Q: What does r²SCAN give for orthorhombic Ni<sub>2</sub>CoS<sub>6</sub> [Pbca, orthorhombic]?
A: The magnetization M is 0.00 μB per atom.

Q: What does r²SCAN give for rhombohedral Ba<sub>4</sub>HfIr<sub>2</sub>O<sub>12</sub> [R-3m, rhombohedral] (remark: the magnetic order is undecided)?
A: The magnetization M is 0.00 μB per atom.

Task: estimate the r²SCAN result for trigonal Mg<sub>3</sub>O<sub>2</sub> [P3m1, trigonal].
Answer: magnetization M 0.00 μB per atom

Q: What does r2SCAN+rVV10 give for V2SiSe5 [C2/m] (remark: the magnetic order is undecided)?
A: The magnetization M is 0.50 μB per atom.

Q: What does HSE06+D3 give for triclinic ZrN<sub>2</sub>O<sub>5</sub> [P-1, triclinic]?
A: The magnetization M is 0.00 μB per atom.

Task: estimate the r²SCAN result for tetragonal IrOsO<sub>4</sub> [I4<sub>1</sub>md, tetragonal].
Answer: magnetization M 0.00 μB per atom

Q: What does r²SCAN give for Co9 Mn1 Si2 Tm5 Zr1 [P3m1, no. 156] (remark: 4f moments left out)?
A: The magnetization M is 0.52 μB per atom.

Q: What does r²SCAN give for tetragonal CuW<sub>2</sub>O<sub>6</sub> [P4mm, tetragonal]?
A: The magnetization M is 0.00 μB per atom.